First-principles data

compound	case	functional	remark	free electrons per dopant
c-Si (Fd-3m) at a substitutional Te doping level of 3.9×10²⁰ cm⁻³ (atomic fraction 0.781%)	periodic array of neutral dopants, at the undoped r2SCAN lattice, no spin-orbit coupling	TASK on r2SCAN geometries	not checked against measurements	2
InAs (F-43m) with Sn on 1.56% of the In sites (2.8×10²⁰ cm⁻³)	periodic array of neutral dopants, at the undoped r2SCAN+rVV10 lattice, no spin-orbit coupling	TASK on r2SCAN geometries	not checked against measurements	1
4H-SiC (P63mc) with P on 1.56% of the Si sites (7.6×10²⁰ cm⁻³)	periodic array of neutral dopants, site beside 4 C (quasi-cubic), at the undoped r2SCAN lattice, site symmetry 3m, no spin-orbit coupling	TASK on r2SCAN geometries	not checked against measurements; another form is close in energy, and other methods may prefer it	1
zirconium-doped In2O3 (Ia-3) with [Zr_In] = 1.9×10²¹ cm⁻³ (6.25% of that sublattice)	periodic array of neutral dopants, site beside 6 O, at the undoped r2SCAN lattice, site symmetry 2, no spin-orbit coupling	r²SCAN	not checked against measurements; another form is close in energy, and other methods may prefer it	1